DFT results

crystal  space group  system  method  remark  effective mass of electrons [m₀]  measured
monoclinic Mg4NiO5  C2/m, no. 12  -  GGA-PBEsol  -  2.54  -
Mg2CdS2Se  Cmc21  -  r2SCAN+D4  -  0.24  -
orthorhombic InGaSb2  Pmc2_1, no. 26  -  HSE  -  0.03  Ga0.5In0.5Sb (alloy, F-43m): electron mass = 0.05 m_e (polycrystal, 4.3e+18 carriers per cm³, 300 K, n-type, infrared reflectivity)
monoclinic Sn3Se2S4  Cm, no. 8  -  rev-vdW-DF2  doubtful  0.40  -
monoclinic Mg2Zn5Hg3S6Se4  C2, no. 5  -  N12  -  0.13  -
CdZn2Se2Te  P3m1  -  HISS+SOC  -  0.13  -
Al3B5N5P3  Cm  sheet, 1 layer  HSE06+D3(BJ)  -  0.60  -
Rb3Li2I5  Immm  -  r2SCAN+D3(BJ)-ATM  -  0.31  -